Computed values

Crystal, Symmetry, Theory, Total magnetic moment per atom [μB/atom]
Lu2PtH2Se, #160, r2SCAN+D3, 0.00
LiSr2CuSb2, #187, r2SCAN+rVV10, 0.00
BeTiO3, #63, DFT-HSE06, 0.00
K6Au3S2, Immm, DFT-r2SCAN, 0.00
Tl4CaBr6, C2/m, r2SCAN+rVV10, 0.00
Sc3Rh2Ir, P-3m1, DFT-r2SCAN, 0.00
Pb2VO2F5, P-1, DFT-r2SCAN, 0.00
KAuTe2, #127, r2SCAN+rVV10, 0.00
LaCuZnP2, P3m1, DFT-r2SCAN, 0.00
Sc2Zr4Ru3Pd3, P-3m1, DFT-r2SCAN, 0.00
B4N4H3F3, #146, r2SCAN+rVV10, 0.00
Rb2NaInF6, #225, r2SCAN+rVV10, 0.00
Ba4Pt5Si3, R3, DFT-PBE, 0.00
CsSnF3, #161, rev-vdW-DF2, 0.00
LiScSe2, #166, r2SCAN+rVV10, 0.00
Na3TeF, #194, DFT-r2SCAN, 0.00
ScZrS2, #194, DFT-r2SCAN, 0.00
ordered Ba0.5Sr0.5TeO3, #1, DFT-r2SCAN, 0.00
ordered K0.5Na0.5Cl, #74, r2SCAN+rVV10, 0.00
Zr3TlN, #221, DFT-r2SCAN, 0.00
Sc2NS, #194, r2SCAN+rVV10, 0.00
LaB5C, #99, DFT-r2SCAN, 0.00
Ti2NiRuBe4, #123, DFT-PBE, 0.00
PdMo2O7, #1, DFT-HSE06, 0.00
TlPbBO3, #143, DFT-r2SCAN, 0.00
W2Sb3O9(BO3), #1, DFT-r2SCAN, 0.00
ordered Sc0.5Al0.5N, #26, DFT-r2SCAN, 0.00
LaCoGeSi2, #107, DFT-r2SCAN, 0.00
ordered In0.5Al0.5As, #160, r2SCAN+rVV10, 0.00
ordered Na0.5Li0.5NiGe, #99, DFT-r2SCAN, 0.00
Sr6Si2C, I4/m, DFT-r2SCAN, 0.00
Cs2AlAs3O12, R-3m, DFT-r2SCAN, 0.22